Within r2SCAN+U, Mn1 Nb1 O8 Ti2 in Cmmm (remark: has imaginary modes; without LO-TO splitting) is found to have a highest phonon wavenumber at q = 0 (without LO–TO splitting) of 808 cm^-1.